Simulation summary

amorphous In-Ga-Zn oxide (In:Ga:Zn = 1:2:1), O atom (bonded to 1 In, 1 Ga and 2 Zn at 1.81 to 2.24 Å), defect-free, quenched sample 5 by LAK on r²SCAN geometries (remark: such values missed their lab check; a learned potential made the glass) -> oxygen-17 quadrupolar coupling C_Q 1.85 MHz
wurtzite GaN (space group P63mc), Al on Ga's site next to Li on Ga's site, net spin 3 μB at charge +1 and 2 μB at charge 0 by r2SCAN meta-GGA (remark: the same atoms are lower as another defect; the spin is unsure; one charge would lose its carrier to a band) -> total mass-weighted distortion ΔQ (+1/0) 1.37 amu^½ Å, largest atomic displacement between the +1 and 0 charge states 0.15 Å
Ge migration in bulk Ru by RPBE (remark: the same calculation in r2SCAN missed its lab check) -> energy barrier for migration of the pair formed by Ge on a Ru site and a Ru vacancy 1.91 eV
gas-phase intermediate on the protolysis route from Ta(OH)3Cl2 + H2O to Ta(OH)4Cl + HCl, singlet, whose only reacting bonds are the old H-O and the new Ta-O, off the path by ωB97X-D3(BJ) -> entropy with respect to the infinitely separated reactants (298 K, 1 bar) -149.1 J/(mol K), Hirshfeld charge of the first reactant fragment -0.12 e
cyclo[C(CH2)CHCHCHCH] on the Al-terminated D0₂₃-ZrAl3 (110) facet by r²SCAN+rVV10//rev-vdW-DF2 (remark: the same calculation in rev-vdW-DF2 missed its lab check) -> adsorbate binding energy (negative = attractive) -2.10 eV, formation energy ΔEf with respect to gaseous CH4 and H2 6.73 eV
aqueous cleavage of the Ge-Ge bond of GeH2-Ge on an edge of a ten-atom cage cut from germanium and capped with H, as on a (100) face (a cluster model of germanium) by HF2⁻, microsolvated by 3 additional H2O, c(etchant) = 1 mol/L, direct path without an adduct by LC-ωPBE-D3(BJ)/SMD//B3LYP-D4 (remark: this method missed its lab check; the change with temperature is unreliable; rough, as its top isn't a saddle; ωB97M-V's barriers for Ge and SiGe are far above those from measured etch rates) -> log10 of the Eyring rate constant per bond (s⁻¹) at 80 °C and 1 M etchant -14.2
interstitial H in amorphous In-Ga-Zn oxide (In:Ga:Zn = 2:1:1), 171-atom sample no. 5, Fermi level at the conduction band minimum, against ½H2 by DD-PBE0 (remark: a learned potential made the glass; the activation energy is too high, to judge by measurements) -> E_form,min + E_mig (long-range), charge +1 0.51 eV
the reaction SiH3N(CH3)2* → SiH2N(CH3)2* + H* on Ru/Si-terminated CsCl-type RuSi(110) precovered with 6.2 CO per nm², 0.97 nm² cell by harmonic transition-state theory on optB88-vdW//rev-vdW-DF2 (remark: the same calculation in rev-vdW-DF2 missed its lab check on clean surfaces' barriers; the surface itself rearranges; may be too fast, as any rise to the separated fragments isn't counted) -> log10 of the reactive sticking coefficient at 300 °C, neglecting site blocking by the layer -0.2
amorphous Ga-Zn oxide (Ga:Zn = 5:1), O atom (bonded to 3 Ga; 3.41 Å from the defect) at interstitial H (charge -1; as a hydroxyl; nearest metals Ga at 2.5 Å, Ga at 2.5 Å, Ga at 2.5 Å, Zn at 2.6 Å and Ga at 3.2 Å) by r2SCAN meta-GGA (remark: not checked against measurements; a learned potential made the glass; metals trap two of the electrons; without the cell's charged background, about 0.2 eV higher per unit of positive charge; with the core hole its sign may differ) -> initial-state O 1s core-level binding energy shift relative to the O average in the defect-free film -0.15 eV, initial-state contribution to the O 1s binding energy shift, referenced to the same atom with no defect present -0.14 eV
adsorbate-free Mo(110), band of the rock of CH3 bonded to N (the highest in wavenumber of 4 such; one mode per cell) at the reacting site before the step NMe2* → NMe* + CH3* (earlier: NMe2 is adsorbed alone), simulation cell of 1.1 nm² by rev-vdW-DF2 (remark: such values missed their lab check in r2SCAN+rVV10) -> harmonic normal-mode frequency 1157 cm⁻¹
monoclinic HfO2 (space group P21/c), Zr on Hf's site next to Zr on Hf's site, charge -1, spin 1/2, about C1 symmetry, nucleus: Hf with 7 O at 2.03 to 2.25 Å, 3.35 Å from the atom with the most spin by DD-PBE0 on HSE06 geometries (remark: hardly checked against measurements for such a metal; the isotropic part lacks core polarization) -> isotropic hyperfine coupling constant of ¹⁷⁷Hf -6.21 MHz, axial part (A∥ − A_iso)/2 of the ¹⁷⁷Hf hyperfine tensor 0.85 MHz
ZnTe (F-43m) with N on 6.25% of the Te sites (1.1×10²¹ cm⁻³), periodic array of neutral dopants, at the undoped r2SCAN+rVV10 lattice, no spin-orbit coupling by LAK on r²SCAN geometries (remark: not checked against measurements) -> Fermi energy below the valence band edge for jellium doping of the pure host to the same hole density 0.251 eV
am-Ga2O3, Ga atom (with a share of the trapped electrons; neighbours O at 1.86, 1.94, 1.98 and 2.26 Å; nearest metal Ga at 2.53 Å; 1.81 Å from the defect) at an O vacancy with one H 3.0 Å away (charge -1; as H on metal; the missing O was bonded to 3 Ga; the metals nearest to the vacant site are Ga at 1.5 Å, Ga at 1.8 Å, Ga at 2.3 Å, Ga at 3.2 Å and Ga at 3.5 Å) by r2SCAN meta-GGA (remark: such values missed their lab check; a learned potential made the glass; metals trap two of the electrons; the sign means little, as η is near 1) -> C_Q (e²qQ/h) of ⁷¹Ga -12.7 MHz, asymmetry parameter η of the electric field gradient tensor 0.94
adsorbate-free Cu(111), band of the bend of CH bonded to two C (mixed with the bend of CH bonded to two C and Cu; the 6th highest in wavenumber of 8 such; one mode per cell) at the reacting site after the step aniline → NHPh* + H* (aniline dissociates at a bond to H), simulation cell of 0.9 nm² by r²SCAN+rVV10 (remark: not checked against measurements; the product may have lower forms) -> IIR per cell (E ⊥ surface) 0.9 km/mol
(101) surface of α-cristobalite SiO2 with 4.9 Q³ silanols/nm², band of the scissor of NH2 bonded to Hf (one mode per cell) at the reacting site after the step O-HfI3* + NH3 → O-HfI2(NH2)* + HI (earlier: HfI4 binds at O-H and loses I as HI), simulation cell of 1.6 nm² by rev-vdW-DF2 (remark: such values missed their lab check in r2SCAN+rVV10; the product may have lower forms) -> harmonic normal-mode frequency 1487 cm⁻¹
4H-silicon carbide, S-on-C substitution neighboring a Ti-on-Si substitution (SC–TiSi), most stable geometry for each charge state by HSE06 hybrid DFT (remark: not checked against measurements) -> formation energy relative to the unstrained crystal at -1.5% hydrostatic volume strain, defect charge 0 338 meV, formation energy relative to the unstrained crystal at +1.5% hydrostatic volume strain, defect charge 0 -332 meV, change in defect formation energy at -2% biaxial strain in the (001) plane for charge state 0 988 meV, change in defect formation energy at +2% biaxial strain in the (001) plane for charge state 0 -992 meV, change in defect formation energy at -1% strain under uniaxial stress along [100] for charge state 0, most favorable orientation 190 meV, change in defect formation energy at +1% strain under uniaxial stress along [100] for charge state 0, most favorable orientation -202 meV
single P adatom on clean RuAl(110) by r²SCAN+rVV10 (remark: this method missed its lab check on barriers; the program warned about an electronic state; the slab's magnetism may be an artefact) -> minimum activation energy for surface diffusion by hopping 1.269 eV
bare W(110), surface W atom (bonded to 10 W, and to Cl of the adsorbate; level with the adsorbate-free surface's top heavy atom; one of 8 alike) beside reacted SnCl4 (split into Sn (on W) and 4 × Cl (on W)), coverage 0.88 per nm² by r²SCAN+rVV10 (remark: other products may be lower) -> shortest W–W bond length 2.67 Å, maximum bond distance r_max(W–W) 3.19 Å, length of the W-Cl bond to the adsorbed species 2.46 Å
monoclinic ZrO2 (space group P21/c), vanadium (V, which isn't a vacancy) on Zr's site, charge +2, spin 1/2, about C1 symmetry, nucleus: O with 3 Zr at 2.05 to 2.16 Å, 2.61 Å from the atom with the most spin by HSE06 hybrid DFT (remark: a lower, rearranged state exists) -> ¹⁷O Fermi contact term -12.4 MHz, anisotropic ¹⁷O hyperfine coupling constant b (A∥ = a + 2b) -13.6 MHz, eQV_zz/h at the ¹⁷O nucleus -0.72 MHz, ηQ 0.72, spin density integrated over the atom's Voronoi cell 0.079 electrons, net s-electron spin within the atom's projector augmented-wave sphere 0.002 electrons
CH2CHCHCCH2* → CH2CCHCCH2* + H* on η2-CuAl(001) (Al/Cu-terminated, axis convention b < c < a) by harmonic transition-state theory on r²SCAN+rVV10//rev-vdW-DF2 (remark: the same calculation in rev-vdW-DF2 missed its lab check on barriers) -> log10 kf(200 °C) in s⁻¹ -1.1, log10 kf(300 °C) in s⁻¹ 1.4, log10 kf(400 °C) in s⁻¹ 3.1, log10 of the reverse rate coefficient in s⁻¹ per surface site at 300 °C, for unit coverages of the reacting species 7.3, log10 of the reactive sticking coefficient at 300 °C 0.0
amorphous In-Ga-Zn oxide (In:Ga:Zn = 4:1:1), O atom (bonded to 3 In; 3.94 Å from the defect) at interstitial H (charge -1; as H on metal; nearest metals Zn at 1.8 Å, In at 1.8 Å, Zn at 3.2 Å, Ga at 3.4 Å and Ga at 3.7 Å) by HSE06 on r²SCAN geometries (remark: such values missed their lab check; a learned potential made the glass; usually not the lowest form at this charge; includes a lasting rearrangement of the glass) -> oxygen-17 quadrupolar coupling C_Q 4.27 MHz
InGaZnO4 in non-crystalline form, reaction In-O + H2S → In-SH + H-O of one molecule with one In-O bond, for one 2.12 Å bond chosen as representative, with 5 O around the In under attack and 4 In around the leaving O, at 90°, 99° and 117° to the bond by r²SCAN+rVV10 (remark: this method missed its lab check on reaction energies; a learned potential made the glass; other bonds change too; the search is unsure in glasses with a metal; the attacked bond doesn't fully break) -> energy of the product minus that of the free molecule plus the empty glass 2.47 eV
interfacial Mn at coincident Ru(0001)/TiN(001), areal solute density 1/1.01 nm⁻², commensurate 16:11 surface cells, θ = 4.3°, ε(TiN) = 3.1%, -0.2% by DFT (PBEsol) (remark: not checked against measurements; an idealized interface, with no sites tried inside the TiN) -> segregation energy at the most stable site, relative to a substitutional site in bulk Ru (negative = favorable segregation) -0.28 eV
Cl at the coincidence interface between Ru(0001) and β-Si3N4(0001), areal solute density 1/1.58 nm⁻², commensurate 25:3 surface cells, θ = 30°, ε(Si3N4) = 2.6%, 2.6% by r2SCAN meta-GGA (remark: not checked against measurements; an idealized interface, with no sites tried inside the Si3N4) -> segregation energy at the most stable site, relative to a substitutional site in bulk Ru (negative = favorable segregation) -3.33 eV
antiparallel bilayer of H-WTe2 on GaS midway between AbbA BaB and AbbA CbC stacking, stacking listed bottom to top, anions in uppercase, layers strained to a common in-plane lattice constant by r²SCAN+rVV10 (remark: not checked against measurements) -> energy with respect to the AbbA BaB stacking configuration 20.47 meV per unit cell, d_int (distance between the layers' facing atomic planes) 3.541 Å, potential step ΔV (upper minus lower vacuum) -16.8 mV
amorphous In-Zn-O with In:Zn = 2:1, O atom (neighbours In at 2.09 Å (which has 5 O), In at 2.12 Å (5 O), In at 2.13 Å (6 O)), sample 1, generated by quenching, no defect introduced, smeared by 1 eV, energy axis anchored to the peak position measured for ZnO by r²SCAN with half a core hole (remark: such values missed their lab check; a learned potential made the glass) -> X-ray absorption onset E_onset at the O K edge (0.25 Mb criterion) 530.89 eV, centroid energy of the O K-edge absorption spectrum between 528 and 548 eV 538.25 eV, photon energy of the 1st of 2 absorption maxima at the oxygen K edge 532.9 eV, O K-edge XAS peak position (peak 2 of 2) 538.4 eV
reaction Ir(MeCp)(chd)* → Ir(MeCp)* + chd* on Ir(211), chd: 1,3-cyclohexadiene by harmonic transition-state theory on RPBE//rev-vdW-DF2 (remark: an adsorbate's ring lies on the surface, and has nearly left its metal; DFT didn't follow the whole path; an earlier saddle may be higher) -> log10 kf(200 °C) in s⁻¹ 7.3, log10 kf(300 °C) in s⁻¹ 8.3, log10 kf(400 °C) in s⁻¹ 9.0
surface step AlH(CH3)2* → AlH(CH3)* + CH3* on Al-terminated θ-CuAl2(001) with a preadsorbed dmap coverage of 2.2 nm⁻², 1.83 nm² cell, dmap: 1-dimethylamino-2-propoxide by rev-vdW-DF2 (remark: this method missed its lab check on clean surfaces' barriers; the surface itself rearranges; the layer rearranges into a higher form than its reference, and a lower one may exist) -> Ea,rev (from separately adsorbed products) 1.02 eV, saddle-point energy with respect to the gaseous reactant -0.53 eV
amorphous In-Ga-Zn oxide (In:Ga:Zn = 1:4:1), O atom (bonded to 2 In and 2 Ga; 2.97 Å from the defect) at an O vacancy (charge +2; the missing O was bonded to 1 In, 2 Ga and 1 Zn; nearest metals In at 2.4 Å, Ga at 2.5 Å, Zn at 2.7 Å, Ga at 2.8 Å and Zn at 3.2 Å) by LAK on r²SCAN geometries (remark: such values missed their lab check; a learned potential made the glass; includes a lasting rearrangement of the glass) -> oxygen-17 quadrupolar coupling C_Q 1.29 MHz
H-terminated Si(110) (apart from the reaction site), band of the antisymmetric Ge-H stretch of GeH3 bonded to Ge (2 modes per cell) at the reacting site after the step Ge2H6(g) → Ge2H5* + H* (at two bonded surface atoms (bare Si and bare Si)), simulation cell of 1.3 nm² by DFT (PBEsol) (remark: not checked against measurements; the product may have lower forms; rough, from few k-points) -> sum of the two in-plane components of the infrared intensity per cell 220 km/mol
gas-phase ion-pair formation e⁻ + TiCl3(dmp) → TiCl2(dmp)⁺ + Cl⁻ + e⁻, dmp: 3-dimethylaminopropyl by ωB97M-V//ωB97X-D3(BJ) (remark: not checked against measurements) -> thermochemical reaction threshold ΔE(0 K) 6.54 eV
wurtzite ZnO (space group P63mc), P on O's site, net spin 1 μB at charge 0 and 0 μB at charge -1 by r²SCAN + one-dimensional multiphonon theory with HSE06 coupling (remark: other routes probably dominate; such values missed their lab check badly, and real capture can be far faster) -> direct multiphonon-emission cross section for conduction-band electron capture at 300 K, q = 0 1.1e-18 cm²